DFT results

## Hf [P63/mmc], Li migration by the interstitial mechanism
optB86b-vdW on r2SCAN geometries results
remark: the same calculation in r2SCAN missed its lab check
energy of the highest saddle above the substitutional guest: 2.29 eV